Calculated properties

At the r2SCAN+rVV10 level, CsRbSnTe3 [P-1] shows an electron band mass of 1.30 m0.
According to r2SCAN+U, FeP4O12 [P21] has a formation energy of -2.1 eV/atom.